Computed values

tetragonal Mo-Ir-Al compound MoIr₃Al₂ (P4/mmm, No. 123), (101) surface, 13.8 Å slab by PBEsol → density of states within about 0.2 eV of the Fermi level 0.387 states/eV per atom
MgCd2Zn3Te6 (Pm), Ga substituting for Zn (site 3 of 3), 1 in 12 by HSE06 (remark: doubtful) → net spin moment of the cell 1 μB
tetragonal Ca-Co-Sn compound CaCo₂Sn₂ (I4/mmm, No. 139) by PBEsol (remark: without LO-TO splitting) → top optical phonon 258 cm-1
orthorhombic scandium indium nitride (Sc₄In₃N₇) (Imm2, No. 44), O incorporated on the N sublattice (O_N) (site 3 of 7), 1 out of 14 by HSE06 (remark: doubtful) → net spin moment of the cell 0.000 μB, largest spin moment on one atom 0.000 μB
TiMo3S6Se2 (Pm) by TM → density of states within about 0.4 eV of the Fermi level 0.325 states/eV per atom
triclinic In₂Al₂AsSb₃ (P1, No. 1), (010) surface, 4.4 Å slab by HSE06 → calculated smallest direct gap 2.038 eV
RbNaHgF6 (P312) by MS1 (remark: doubtful: the average over energy may be far from the value at the Fermi level itself, and can even change the other way) → density of states within about 0.4 eV of the Fermi level 0.623 states/eV per atom
cubic chromium cobalt gallium sulfide (Cr₄CoGaS₈) (F4̄3m, No. 216) by PBEsol+DMFT → largest lasting moment of a d shell in the paramagnet 3.207 μB, largest instantaneous moment of a d shell 3.418 μB